{"formula": "actinium silver fluoride (AcAgF4)", "sg": "P4/mmm, No. 123", "xc": "r2SCAN meta-GGA", "nearest-neighbour Ac–F distance [Å]": 2.51, "nearest-neighbour Ag–F distance [Å]": 2.58}
{"formula": "LiV3O6(TeO3)2", "sg": "P-1", "xc": "r2SCAN meta-GGA", "nearest-neighbour V–O distance [Å]": 1.59, "nearest-neighbour Te–O distance [Å]": 1.88, "nearest-neighbour Li–O distance [Å]": 1.92}
{"formula": "copper zirconium selenide (Cu2ZrSe3)", "sg": "C2/m, No. 12", "xc": "r2SCAN meta-GGA", "nearest-neighbour Cu–Se distance [Å]": 2.40, "nearest-neighbour Zr–Se distance [Å]": 2.57}
{"formula": "sodium chromium vanadium selenide (NaCr3V2Se8)", "sg": "C2/m, No. 12", "xc": "r2SCAN meta-GGA", "nearest-neighbour V–Se distance [Å]": 2.42, "nearest-neighbour Cr–Se distance [Å]": 2.48, "nearest-neighbour Na–Se distance [Å]": 3.24}
{"formula": "thallium copper manganese sulfide (Tl2CuMnS4)", "sg": "Fddd, No. 70", "xc": "r2SCAN meta-GGA", "nearest-neighbour Mn–S distance [Å]": 2.12, "nearest-neighbour Cu–S distance [Å]": 2.29, "nearest-neighbour Tl–S distance [Å]": 3.19}
{"formula": "O4 Pa2 Te1", "sg": "R-3m, No. 166", "xc": "r2SCAN meta-GGA", "nearest-neighbour Pa–O distance [Å]": 2.20, "nearest-neighbour O–Te distance [Å]": 3.25}
{"formula": "C4H10N4Si", "sg": "P21", "xc": "r2SCAN+rVV10", "nearest-neighbour C–H distance [Å]": 1.08, "minimum N–N interatomic distance [Å]": 1.29, "nearest-neighbour C–N distance [Å]": 1.32, "nearest-neighbour Si–N distance [Å]": 1.83}
{"formula": "O8 P2 Sr1 Zr1", "sg": "C2/m, No. 12", "xc": "r2SCAN meta-GGA", "nearest-neighbour P–O distance [Å]": 1.50, "nearest-neighbour Zr–O distance [Å]": 2.03, "nearest-neighbour Sr–O distance [Å]": 2.59}
{"formula": "ZrO2", "sg": "Pnma", "xc": "r2SCAN meta-GGA", "nearest-neighbour Zr–O distance [Å]": 2.07}
{"formula": "elpasolite Cs2NaLaF6", "xc": "r2SCAN meta-GGA", "nearest-neighbour Na–F distance [Å]": 2.30, "nearest-neighbour La–F distance [Å]": 2.32, "nearest-neighbour Cs–F distance [Å]": 3.27}
{"formula": "ScSi2", "sg": "C2/m", "xc": "r2SCAN meta-GGA", "minimum Si–Si interatomic distance [Å]": 2.29, "nearest-neighbour Sc–Si distance [Å]": 2.77}
{"formula": "As1 Sb3", "sg": "Pmm2, No. 25", "xc": "r2SCAN+rVV10", "nearest-neighbour Sb–As distance [Å]": 2.72, "minimum Sb–Sb interatomic distance [Å]": 2.85}
{"formula": "yttrium platinum antimonide (Y5PtSb2)", "sg": "Pnma, No. 62", "xc": "r2SCAN+rVV10", "nearest-neighbour Y–Pt distance [Å]": 2.82, "nearest-neighbour Y–Sb distance [Å]": 3.12}
{"formula": "tantalum cobalt carbide (Ta4Co2C)", "sg": "Fd-3m, No. 227", "xc": "r2SCAN meta-GGA", "nearest-neighbour Ta–C distance [Å]": 2.17, "nearest-neighbour Ta–Co distance [Å]": 2.51}
{"formula": "La5Au", "sg": "P4/mmm", "xc": "r2SCAN meta-GGA", "nearest-neighbour La–Au distance [Å]": 3.25, "minimum La–La interatomic distance [Å]": 3.61}
{"formula": "La2 N1 O1", "sg": "P-3m1, No. 164", "xc": "r2SCAN meta-GGA", "nearest-neighbour La–N distance [Å]": 2.58, "nearest-neighbour La–O distance [Å]": 2.63}